{"formula": "Ta12Cr", "sg": "R-3m", "xc": "DFT-r2SCAN", "nearest neighbours (Ta–Ta) [Å]": 2.54, "nearest neighbours (Ta–Cr) [Å]": 2.58}
{"formula": "tetragonal SrScGa", "sg": "#129", "xc": "DFT-r2SCAN", "nearest neighbours (Sc–Ga) [Å]": 2.88, "nearest neighbours (Sr–Sc) [Å]": 3.41}